monoclinic Ge3AsTe6 (P21/m) | r2SCAN+rVV10 | density of states at the Fermi level: 0.29 per eV per atom
Ir3Zn2Ga (Cmmm) | r2SCAN | density of states at the Fermi level: 0.29 per eV per atom
hexagonal GeNb4Se8 (P63/mmc) | r2SCAN | density of states at the Fermi level: 0.35 per eV per atom
hexagonal Zr2MnFe3 (P63/mmc) | r2SCAN | density of states at the Fermi level: 0.38 per eV per atom
ZrAl3-type MgPd3 | r2SCAN | density of states at the Fermi level: 0.94 per eV per atom
monoclinic Y4Mo2Ga3C3 (C2/c) | r2SCAN | density of states at the Fermi level: 0.44 per eV per atom
hexagonal Mg2Cu3In (P63/mmc) | r2SCAN | density of states at the Fermi level: 0.26 per eV per atom
tetragonal platinum monoboride (I4/mmm) | r2SCAN | density of states at the Fermi level: 0.087 per eV per atom
monoclinic Cu3V(PO4)4 (Pm) | r2SCAN | density of states at the Fermi level: 0.069 per eV per atom
tetragonal Zr4NbC5 (I4/mmm) | r2SCAN | density of states at the Fermi level: 0.21 per eV per atom
Sr2Zn2In (C2/c) | r2SCAN | density of states at the Fermi level: 0.43 per eV per atom
tetragonal Th3Si2 (P4/mbm) | r2SCAN | density of states at the Fermi level: 0.81 per eV per atom
triclinic CuMn7(PO4)12 (P1) | r2SCAN+U | density of states at the Fermi level: 0.29 per eV per atom
Pr2Rh3Si (R-3m) | r2SCAN | density of states at the Fermi level: 0.50 per eV per atom
tetragonal GdScSb (P4/nmm) | r2SCAN+rVV10 | density of states at the Fermi level: 0.52 per eV per atom
tetragonal La4NiB14 (P4/mnc) | r2SCAN | density of states at the Fermi level: 0.16 per eV per atom